{"formula": "LiAuF2", "sg": "R-3m", "xc": "QSGW", "calculated E_gap [eV]": 3.5}